First-principles data

With Meep, on r2SCAN, we obtain for K2NiF4-type Sr₂RuO₄ a polarization extinction ratio (PER) of the wire grid at 248 nm of 9.3 dB and a transmission of the wire grid at 248 nm of 68 %. With DFT (PBEsol), we obtain for a wurtzite-derived MgGeN₂(110) slab a surface energy per unit area of 1.82 J/m2. With Boltzmann equation in the hybrid HSE06, we obtain for trigonal Na₂GeTeO₆ [#163] (temperature: 300) an orientationally averaged κph at T = 300 K from the BTE with HSE06 force constants of 8.15 W/m·K, a HSE06 Boltzmann-transport lattice thermal conductivity κl along the poorest-conducting direction at 300 K of 3.02 W/m·K, a ratio of largest to smallest principal lattice thermal conductivity at 300 K from the phonon Boltzmann equation at the HSE06 level of 3.55, a mode-averaged relative phonon linewidth ⟨Γ/ω⟩ (HSE06 + BTE, 300 K) of 1.53 % and a κC/(κP + κC) at 300 K (phonon BTE, HSE06) of 4.01 %. Calculations on a tetragonal MgTiIn₂(111) slab [#123] with DFT (PBEsol) yield an electron work function of 4.22 eV. Calculations on orthorhombic Y₂Ti₃O₉ [#62] with r2SCAN meta-GGA yield a clamped-ion permittivity ε∞ computed with the r2SCAN functional of 5.69. With HSE06 hybrid DFT, we obtain for Ca3Hf2O7 [Cmc21] a theoretical E_gap of 6.16 eV. Calculations on monoclinic Ba₄Rh₃C₅ [#12] with r2SCAN, from the optical spectrum yield a free-carrier plasma frequency ωp of 1.96 eV. With r2SCAN meta-GGA, we obtain for an orthorhombic La₃GaO₆(221) slab [#36] a surface energy per unit area of 0.97 J/m2. With HSE06 hybrid DFT, we obtain for Pb2PtO4 [P42/mbc] (temperature: 300) a κL,c (300 K, BTE, HSE06) of 6.20 W/m·K. With HSE06 hybrid DFT, we obtain for Ca3HgO4 [Pmmn] a theoretical E_gap of 1.82 eV. Calculations on Pd20Te7 [R-3] with r2SCAN meta-GGA yield a fraction of the positive contribution to thermal expansion canceled by modes with negative Grüneisen parameters at 300 K (r2SCAN) of 1 %, a r2SCAN full-QHA average linear CTE at 300 K of 15.4 10⁻⁶/K and a mean linear CTE mismatch with 21 × 10⁻⁶/K at 300 K (r2SCAN) of 7.8 10⁻⁶/K. With r2SCAN meta-GGA, we obtain for Y2Al2Ge3 [C2/m] a net magnetization of 0.00 Bohr magnetons per atom. Calculations on tetragonal Rh₂Zn₃ [#139] with r2SCAN meta-GGA yield a net magnetization of 0.00 Bohr magnetons per atom. Calculations on a tetragonal BaAu₂Sn₂(112) slab [#129] with r2SCAN meta-GGA yield an electron work function of 3.69 eV. When CaMoO4 (I41/a) is measured, the refractive index is 1.974 (powellite, tetragonal, at 589 nm) and the size of the birefringence is 0.011 (powellite, at 589 nm). With r2SCAN, of the electrons alone, at long wavelengths, we obtain for scheelite-type CaMoO4 [I41/a] a refractive index of 1.935 and a birefringence of 0.003. Calculations on tetragonal La₄ThBi₅ [#87] with r2SCAN+rVV10 yield a formation energy per atom of -1.21 eV/atom.